DFT results

r2SCAN+rVV10 run on SnCuTe2 [P2/m, monoclinic] finished: shear modulus = 18.0 GPa, Young's modulus = 47.3 GPa, Poisson ratio = 0.31, density = 6.45 g/cm³, hydrostatic bulk modulus = 40.4 GPa, universal anisotropy index = 0.49
r²SCAN run on MoPdAgO5 [C2/c, monoclinic] finished: electrons per atom (filled shells, Ag 4d) = 9.7, band centre from the Fermi level (filled shells, Ag 4d) = -2.29 eV, electrons per atom (filled shells, Pd 4d) = 8.3, band centre from the Fermi level (filled shells, Pd 4d) = -2.59 eV, electrons per atom (filled shells, Mo 4d) = 3.5, band centre from the Fermi level (filled shells, Mo 4d) = -5.21 eV
r²SCAN run on Nb3CoAl3Si2 [P-62m] finished: resistivity times mean free path along worst axis = 31.6 ×10⁻¹⁶ Ω m²
r2SCAN+U shifted to the HSE06 gap run on SnMn2NiO6 [P1, triclinic] finished: refractive index at long wavelengths = 2.37, electronic permittivity = 5.60, refractive index at 589 nm = 2.64, birefringence at long wavelengths = 0.207, birefringence at 589 nm = 0.611, onset of direct absorption at 1 per μm = 1.82 eV